Compound	Symmetry	Functional	Remark	Formation energy [eV/atom]
Nb6Mo4CoRu	I4/mmm	LDA	doubtful: it includes the strain energy of another functional's geometry	-0.10